{"compound": "TeAsBr", "space_group": "P3m1", "system": "on the lattice of TeAsI", "method": "DFT-LDA", "mean electron effective mass [electron masses]": 0.20}
{"compound": "hexagonal perovskite BaNiO3", "system": "(0001)-plane biaxial strain: +2%", "method": "HSE06 hybrid DFT", "remark": "doubtful", "mean electron effective mass [electron masses]": 1.48}
{"compound": "BaAgPSe4", "space_group": "I-4", "system": "on the lattice of BaAgPS4", "method": "mBJ", "mean electron effective mass [electron masses]": 4.43}
{"compound": "ZrSi4C5", "space_group": "P3m1", "method": "r2SCAN meta-GGA", "mean electron effective mass [electron masses]": 0.70}
{"compound": "HgBH5", "space_group": "C2/c", "method": "r2SCAN meta-GGA", "mean electron effective mass [electron masses]": 0.35}
{"compound": "MgZn2InGaO6", "space_group": "Pm", "method": "DFT (PBEsol)", "mean electron effective mass [electron masses]": 0.20}
{"compound": "As2Se3", "space_group": "Pnma", "experiment": "As2Se3 (phase not stated): electron mass 0.36 m_e", "method": "r2SCAN+rVV10", "mean electron effective mass [electron masses]": 0.29}
{"compound": "Lu3NbO7", "space_group": "Pnma", "method": "DFT (PBEsol)", "remark": "doubtful", "mean electron effective mass [electron masses]": 3.00}
{"compound": "GaAl2As3", "space_group": "P3m1", "system": "(0001)-plane biaxial strain: +3.6%", "method": "HSE06 hybrid DFT", "mean electron effective mass [electron masses]": 0.11}
{"compound": "M-Nb2O5", "space_group": "I4/mmm", "experiment": "Nb2O5 (α): electron mass 4 m_e (oxygen-deficient, n-type, Seebeck effect)", "method": "r2SCAN+SOC", "mean electron effective mass [electron masses]": 0.53}
{"compound": "In3AuO6", "space_group": "P-1", "system": "under 2 GPa pressure", "method": "GLLB-SC", "mean electron effective mass [electron masses]": 0.27}
{"compound": "Ba2H3Br", "space_group": "P-3m1", "method": "r2SCAN meta-GGA", "mean electron effective mass [electron masses]": 0.53}